Compound	Space group	Method	Result
CuAl3O5	P2_1/m, monoclinic	r²SCAN	ΔHf -2.8 eV/atom
BiGaO3	P1, triclinic	r²SCAN	mean atomic volume 13 Å³/atom